{"formula": "PtIr₂Zr", "sg": "P4/mmm", "xc": "r²SCAN", "calculated Eg [eV]": 0.0}
{"formula": "NS₂", "sg": "P1̄", "case": "at 4.5 GPa", "xc": "vdW-DF-cx", "calculated Eg [eV]": 0.9}
{"formula": "SrCrF4", "sg": "I4/mcm", "case": "no spin", "xc": "r²SCAN", "calculated Eg [eV]": 0.3}
{"formula": "Zr₆Ag₇F₃₁", "sg": "R3̄", "case": "+0.5% axial strain in the [112̄0] direction", "xc": "HSE", "calculated Eg [eV]": 4.9}
{"formula": "In3Al3As2Sb4", "sg": "P3m1", "xc": "HSE", "calculated Eg [eV]": 0.2}
{"formula": "CuKCs₄O₂Te", "sg": "P4/mmm", "case": "fixed Cs₄KCuO₂Se cell", "xc": "HSE", "calculated Eg [eV]": 2.1}
{"formula": "Co₃V", "sg": "P6₃/mmc", "case": "-3% (101̄0) biaxial strain", "xc": "LDA", "calculated Eg [eV]": 0.0}
{"formula": "monoclinic WO₃", "sg": "P2₁/c", "case": "sheared by +1.5% between the [010] and [001] axes", "measured": "unstrained WO3 (P21/c): band gap = 2.68 eV (bulk)", "xc": "HSE", "calculated Eg [eV]": 2.9}
{"formula": "Co₆Mn₅Si", "sg": "Immm", "case": "+4.5% (001) biaxial strain", "xc": "SOGGA11", "calculated Eg [eV]": 0.0}
{"formula": "Zn₁₂Mn", "sg": "Im3̄", "xc": "GGA-PBEsol", "calculated Eg [eV]": 0.0}
{"formula": "ZrGeO4", "sg": "P4/nbm", "xc": "GW (G₀W₀@r2SCAN)", "calculated Eg [eV]": 5.5}
{"formula": "Sb2B3N3P2", "sg": "R3m", "xc": "r2SCAN+rVV10", "calculated Eg [eV]": 0.0}